When a Ga atom (with a share of the trapped electrons; neighbours O at 1.87, 1.88 and 1.92 Å; nearest metal Ga at 2.57 Å; 1.5 Å from the defect) at an O vacancy (charge 0; the missing O was bonded to 2 Ga and 2 Zn; nearest metals Ga at 1.5 Å, Ga at 1.6 Å, Zn at 2.5 Å, Zn at 3.3 Å and Zn at 3.6 Å) in a-InGaZnO4 (low density, 5.24 g/cc) is calculated with HSE06 ΔSCF on r2SCAN geometries (remark: not checked against measurements; a learned potential made the glass), the Ga 2p XPS binding energy shift vs. the mean over Ga atoms in the defect-free film is -0.53 eV.
When an arsenic substitutional on oxygen in β-Ga2O3 (charge +1, on the O site with 3 Ga at 1.84 to 1.94 Å, atom: Ga with 3 O at 1.85 to 1.90 Å and 1 As at 2.29 Å, 2.3 Å from the defect) is calculated with PBEsol ΔSCF on r2SCAN geometries (remark: such values missed their lab check, which had only other elements), the gallium 2p core-electron binding energy minus its value at the same site in the defect-free lattice is 0.34 eV and the Ga 2p BE shift referenced to the mean over Ga sites in the pristine host is 0.28 eV.